Calculated properties

Within hybrid DFT (HSE06), Ge₂HfO₈Si (Pmmn) is found to have a computed minimum direct band gap of 3.954 eV and a median photon energy hν for optical transitions of 12.55 eV.
Within DFT (LDA), MnAuF6 (R-3) is found to have a magnetization M of 0.25 μ_B/atom.